| Formula | System | Method | Remark | Result |
|---|---|---|---|---|
| N site occupied by O in a stack of amorphous Ta2O5 between two TiN(001) contacts with an extra 5.2 O per nm² | in the electrode's outer plane at interface 1, at a site bonded to 5 Ti, 8.6×10¹³ per cm² | LAK | one site in one model; not checked against measurements | E_f at the electrode's E_F (O2 and N2 molecule references) -2.65 eV |
| La_Hf defect in a Mo(110)/monoclinic HfO2(010)/Mo(110) capacitor (O excess of 5.6 nm⁻²) | 10.6 Å from the electrode's outer plane at interface 2, in the monoclinic HfO2, at a site bonded to 7 O, 9.4×10¹³ per cm² | DFT (r2SCAN) | one site in one model; not checked against measurements | energy of formation with respect to double hexagonal close-packed lanthanum and hexagonal close-packed hafnium, with the Fermi level set by the electrode 1.23 eV |
| O vacancy in a stack of orthorhombic Hf0.5Zr0.5O2 between W(001) electrodes | 6.5 Å from the electrode's outer plane at interface 2, in the orthorhombic Hf0.5Zr0.5O2, at a site bonded to 2 Hf + 1 Zr, 7.5×10¹³ per cm² | hybrid DFT (HSE06) | one site in one model; includes a wider rearrangement of the stack; not checked against measurements | E^f at E_F of the metal electrode, vs. O2 molecules 5.69 eV; reaction energy for O scavenging from this site by the electrode, interstitial incorporation in its interior (negative = exothermic) 5.74 eV; energy to move O from this site to the nearer interface (negative if favorable) 0.95 eV |
| O vacancy in an Pt(111)/monoclinic HfO2(010)/Pt(111) stack | 9.7 Å from the electrode's outer plane at interface 1, in the monoclinic HfO2, at a site bonded to 3 Hf, 9.4×10¹³ per cm² | hybrid DFT (HSE06) | one site in one model; includes a wider rearrangement of the stack; a lone defect's would differ; includes a false magnetism of the electrode; far spins add noise; not checked against measurements | E^f at E_F of the metal electrode, vs. O2 molecules 5.43 eV; reaction energy for O scavenging from this site by the electrode, interstitial incorporation in its interior (negative = exothermic) 6.60 eV; energy to move O from this site to the nearer interface (negative if favorable) 3.23 eV |
| N site occupied by O in a stack of amorphous HfO2 between two TiN(111) contacts with an extra 5.2 O per nm² | 1.1 Å inside the electrode from interface 1, at a site bonded to 6 Ti, 8.6×10¹³ per cm² | DFT (PBEsol) | one site in one model; not checked against measurements | E_f at the electrode's E_F (O2 and N2 molecule references) -1.17 eV |
| interstitial O in a stack of amorphous HfO2 and amorphous SiO2 between TiN(001) electrodes with 1.7 more O per nm² | 3.2 Å inside the electrode from interface 1 (with the amorphous HfO2), 8.6×10¹³ per cm² | hybrid DFT (HSE06) | one site in one model; not checked against measurements | E^f at E_F of the metal electrode, vs. O2 molecules 1.64 eV |
| H on O's site in a stack of amorphous HfO2 between W(110) electrodes with 6.2 more O per nm² | 1.3 Å from the electrode's outer plane at interface 1, at a site bonded to 1 Hf + 2 W, 8.8×10¹³ per cm² | DFT (r2SCAN) | one site in one model; not checked against measurements | E_f at the electrode's E_F (H2 and O2 molecule references) 3.82 eV |
| Al on N's site in a stack of monoclinic ZrO2(010) between TiN(001) electrodes | 2.4 Å from the electrode's outer plane at interface 1, at a site bonded to 5 Ti, 9.2×10¹³ per cm² | LAK | one site in one model; the defect moves or rebonds away from this site; includes another atom's leaving its site; includes a wider rearrangement of the stack; not checked against measurements | formation energy at the electrode's Fermi level (against fcc Al and N2 molecules) 3.46 eV |